First-principles data

4H-silicon carbide, platinum-on-silicon substitution, 4H structure, defect on Si_h with net charge -1 and 3 unpaired electrons by r2SCAN + T-matrix (remark: not checked against measurements; the defect's scattering is probably a little low; a weak resonance can come from the cell's size; leaves out scattering by the defect's spin or reorientation) → resonant phonon-scattering frequency 3.0 THz
diamond (carbon), substitutional magnesium impurity, q = +1, 3 unpaired spins by PBEsol (partly with r2SCAN force constants) + T-matrix (remark: not checked against measurements; leaves out scattering by the defect's spin or reorientation; from a small supercell, whose images affect the defect strongly) → resonant phonon-scattering frequency 6.9 THz